DFT results

With PBE, we obtain for Cs$_{2}$Au$_{2}$Br$_{3}$Cl$_{3}$ (space group Fmm2) (-1.2% isotropic strain within the (100) plane) (remark: doubtful) a shortest Au–X distance (X in the first shell) of 2.360 Å and a longest Au–X distance (X = first-shell neighbor) of 2.532 Å.
Calculations on Pb$_{2}$LaNbO$_{6}$ (space group C2/m) (+1% isotropic strain within the (010) plane) with PBE yield an a-axis lattice constant of 10.24 Å, a b of 5.930 Å, a c of 6.341 Å, a density ρ of 7.674 g/cm³, an average distance from each atom to its closest neighbor of 2.147 Å and a shortest Pb–X distance (X in the first shell) of 2.465 Å.
With LDA, we obtain for CdHgZn$_{2}$Te$_{4}$ (space group P3m1) an electron effective mass of 0.04 m_0.
With r2SCAN, we obtain for ST12 germanium (remark: doubtful: it includes the strain energy of another functional's geometry) a relative total energy (P63/mmc phase taken as zero) of 167.0 meV atom⁻¹.
With PET-MAD-S 1.6 (machine-learned potential), we obtain for GeSi3 (space group Pmc21) (+6.75% shear strain between [001] and [100]) a softest optical mode frequency at q = 0 (negative if unstable) of 84.98 cm^-1.
With HSEsol, we obtain for In$_{2}$YAlN$_{4}$ (space group Fmm2) a calculated E$_{gap}$ of 2.16 eV.
Calculations on CoPdNi (space group P3m1) (+3% isotropic strain within the (11-20) plane) with EAM (force field) yield an E$_{strain}$ of 17.93 meV atom⁻¹ and a ⟨σ$_{∥}$⟩ (tension positive) of 7.450 GPa.
Calculations on Ni1 O3 P1 (space group R3m) with AM05 yield a volume per atom of 11.4 Å^3/atom.
Calculations on TaNb$_{2}$P$_{3}$ (space group P2/m) with r2SCAN yield a density ρ of 7.792 g/cm³, an average distance from each atom to its closest neighbor of 2.478 Å, an a-axis lattice constant of 6.249 Å, a b of 3.573 Å, a c of 8.774 Å and a conventional unit-cell parameter β of 90.17 degrees.
Calculations on Cs$_{4}$Rb$_{2}$Co$_{2}$O$_{5}$ (space group C2/m) with PBE+U yield a ΔH$_{f}$ of -1.37 eV/atom.
Calculations on ScCu$_{2}$AlO$_{4}$ (space group P2/m) with PBE yield a softest optical mode frequency at q = 0 (negative if unstable) of 62.83 cm^-1 and an ε$_{∞}$ (isotropic average) of 5.820.
With PBEsol, we obtain for CaCu5-type YCu$_{5}$ (-1% isotropic strain within the (0001) plane) a calculated E$_{gap}$ of 0.00 eV.
With HSE06@PBE, we obtain for Al$_{4}$SeS$_{3}$ (space group P3m1) (at the lattice parameters of Ga$_{4}$SeS$_{3}$) a calculated minimum direct band gap of 3.048 eV.
With r2SCAN+rVV10, we obtain for CuSn3O4 (space group P4mm) (+3% biaxial strain in the (001) plane, other dimensions held) an average distance from each atom to its closest neighbor of 2.150 Å, a shortest Cu–X distance (X in the first shell) of 1.980 Å and a longest Cu–X distance (X = first-shell neighbor) of 1.980 Å.
With MACE-MPA-0 (machine-learned potential), we obtain for YScInN$_{3}$ (space group I4mm) (biaxially strained by -3% in the (100) plane, cell otherwise fixed) an E$_{strain}$ of 29.75 meV atom⁻¹ and a ⟨σ$_{∥}$⟩ (tension positive) of -13.06 GPa.
Calculations on AlGaMgO$_{4}$ (space group R3m) (-1.2% isotropic strain within the (11-20) plane) with PBEsol yield an a-axis lattice constant of 3.128 Å, a c of 25.02 Å, a density ρ of 4.292 g/cm³, an average distance from each atom to its closest neighbor of 1.916 Å, a shortest O–X distance (X in the first shell) of 1.818 Å and a longest O–X distance (X = first-shell neighbor) of 2.047 Å.